Within DFT-r2SCAN, NiBeSi (P4/nmm) is found to have a computed energy band gap of 0.00 eV.
Within DFT-r2SCAN, Zn$_3$Ag (P$\bar{6}$m2) is found to have a r2SCAN resistivity of a square wire of width 8 nm at 300 K of 15.7 uOhm cm.
BaMgAg4 (Cmmm) (spin-orbit: if heavy) was studied in DFT-r2SCAN, where its r2SCAN square-wire resistivity ρ (w = 8 nm, T = 300 K, any SOC correction included) equals 16.0 uOhm cm.
Sc$_3$As$_2$Te (P$\bar{3}$m1) was studied in DFT-PBEsol, where its formation energy per atom equals -1.40 eV per atom.
D022 Ga$_3$Nb was studied in DFT-r2SCAN, where its magnetization M equals 0.00 μB/atom.
ordered Hf$_{0.25}$Ti$_{0.75}$O$_2$ (P$\bar{4}$m2) was studied in HSE06+D3, where its computed energy band gap equals 3.67 eV.
Within r²SCAN+rVV10, the (01$\bar{1}$2) facet of Th$_2$Sr$_2$As$_3$P (R$\bar{3}$m) is found to have a surface energy γ of 0.78 J m⁻².
Within DFT-r2SCAN, Bi$_2$Sn$_2$Sr$_7$ (R$\bar{3}$m) is found to have a mean atomic volume of 41.9 Å³/atom.
CaN$_4$ (Pnma) was studied in DFT-r2SCAN, where its maximum on-site magnetic moment equals 0.19 Bohr magnetons, its magnetization equals 0.00 T and its E(lowest non-FM order) − E(FM) equals -28 meV per magnetic atom.
Cu2CdSiS4 (I-42m) (temperature: 600, bands: hse06, doping: 21) was studied in Boltzmann transport at a constant relaxation time (r²SCAN's bands fitted to HSE06's, with spin-orbit coupling), where its peak thermoelectric power factor (PF) for holes at 600 K with a constant relaxation time of 10 fs equals 71.5 μW/(cm K²), its p-type PF_max (best axis, 600 K, τ = 10 fs) equals 80.6 μW/(cm K²) and its p-type power factor anisotropy at 600 K (best-axis peak over worst-axis value at the same doping) equals 1.5.
Within r²SCAN+U, MnCu$_2$Gd$_2$La$_2$O$_{10}$ (P2$_1$/c) (remark: the magnetic order is undecided) is found to have a maximum on-site magnetic moment of 6.83 Bohr magnetons, a magnetization of 0.00 T and an E(lowest non-FM order) − E(FM) of -49.7 meV per magnetic atom.
The (100) surface of Sr4PtSb2 (I-42d) was studied in DFT-r2SCAN (remark: may be polar), where its surface energy γ equals 0.76 J m⁻².